First-principles data

NaAlO2 (space group Ia-3d) was studied in r²SCAN, where its net magnetization equals 0.00 Bohr magnetons per atom.